Within DFT (LDA), a Fe2Co3(0001) slab [R-3m, #166] (12.1 Å thin film) is found to have a density of electronic states g(E) within roughly 0.2 eV on either side of the Fermi level of 0.989 states/eV per atom, a spin polarisation near the Fermi level of -64.72 %, a largest atomic spin magnetic moment of 2.603 μB, a magneto-crystalline anisotropy energy per atom (positive values indicate an easy axis) of 0.048 meV atom⁻¹ and an orbital part of the moment on the most strongly magnetic element of 0.055 μB. Within hybrid DFT (HSE06), a Sc4ZrRu5(110) slab [P4/mmm, #123] (6.8 Å thin film) is found to have a density of electronic states g(E) within roughly 0.2 eV on either side of the Fermi level of 0.690 states/eV per atom. Within optB86b-vdW, a WMoSi2(110) slab [P4mm, #99] (11.2 Å thin film) is found to have a density of electronic states g(E) within roughly 0.2 eV on either side of the Fermi level of 0.514 states/eV per atom. Within TM, PdAg4Sn [C2/m, #12] is found to have a density of electronic states g(E) within roughly 0.2 eV on either side of the Fermi level of 0.324 states/eV per atom. Within DFT (LDA), a Rh3Pt(110) slab [P4/mmm, #123] (7.6 Å thin film) is found to have a density of electronic states g(E) within roughly 0.2 eV on either side of the Fermi level of 1.723 states/eV per atom. BaNiAuP [P4/nmm, #129] was studied in GAM, where its density of electronic states g(E) within roughly 0.2 eV on either side of the Fermi level equals 0.676 states/eV per atom. Within DFT (LDA), a W2MoCo3(110) slab [Pmm2, #25] (8.5 Å thin film) is found to have a density of electronic states g(E) within roughly 0.2 eV on either side of the Fermi level of 1.300 states/eV per atom. a HfTaNb2C4(11-20) slab [R3m, #160] (4.8 Å thin film) was studied in DFT (r2SCAN), where its density of electronic states g(E) within roughly 0.2 eV on either side of the Fermi level equals 0.494 states/eV per atom.